Formula	Space group	System	Theory	Remark	Result
γ-Nb4N3	I4/mmm	interstitial F	DFT (r2SCAN)	-	E_bind (single F interstitial) 1.17 eV; partial atomic volume of a single added F atom 8.2 Å³; difference in total cell magnetic moment (with minus without one interstitial F atom) 0.00 Bohr magnetons
PZT 50/50	P4mm	F interstitial	DFT (r2SCAN)	with one O atom pushed out of its site, with the framework broken	E_bind (single F interstitial) 0.43 eV
Ni3N	P6322	interstitial F	DFT (r2SCAN)	-	E_bind (single F interstitial) 0.15 eV; partial atomic volume of a single added F atom 13.1 Å³; difference in total cell magnetic moment (with minus without one interstitial F atom) 0.00 Bohr magnetons
Pd5 Sr4 Zn3	P-6m2	F interstitial	DFT (r2SCAN)	-	E_bind (single F interstitial) 4.48 eV; partial atomic volume of a single added F atom 8.6 Å³; difference in total cell magnetic moment (with minus without one interstitial F atom) 0.00 Bohr magnetons
andalusite-type Al2GeO5	-	F interstitial	DFT (r2SCAN)	with the framework broken	E_bind (single F interstitial) 0.50 eV
Pd3 Te4	C2/m	F interstitial	DFT (r2SCAN)	-	E_bind (single F interstitial) 1.64 eV; partial atomic volume of a single added F atom 12.1 Å³; difference in total cell magnetic moment (with minus without one interstitial F atom) 0.00 Bohr magnetons
Zr3C2N	P-3m1	interstitial F	DFT (r2SCAN)	-	E_bind (single F interstitial) 0.74 eV; partial atomic volume of a single added F atom 11.4 Å³; difference in total cell magnetic moment (with minus without one interstitial F atom) 0.00 Bohr magnetons
Al5 Co1	I4/mcm	F interstitial	DFT (r2SCAN)	-	E_bind (single F interstitial) 3.15 eV; partial atomic volume of a single added F atom 11.1 Å³; difference in total cell magnetic moment (with minus without one interstitial F atom) 0.00 Bohr magnetons
IrSi64	R-3m	interstitial F	DFT (r2SCAN)	-	E_bind (single F interstitial) 2.97 eV; partial atomic volume of a single added F atom 9.3 Å³; difference in total cell magnetic moment (with minus without one interstitial F atom) 0.00 Bohr magnetons
Fe4 Ge8 Ho1 O28 Y3	P1	F interstitial	r2SCAN+U	4f moments left out	E_bind (single F interstitial) 0.76 eV; partial atomic volume of a single added F atom -5.3 Å³; difference in total cell magnetic moment (with minus without one interstitial F atom) 1 Bohr magnetons
Mg4 N4 Zr1	P-1	F interstitial	DFT (r2SCAN)	with the framework broken	E_bind (single F interstitial) 5.00 eV
Co7 Ge1	Pmm2	F interstitial	DFT (r2SCAN)	-	E_bind (single F interstitial) -0.45 eV; partial atomic volume of a single added F atom 16.2 Å³; difference in total cell magnetic moment (with minus without one interstitial F atom) 0.91 Bohr magnetons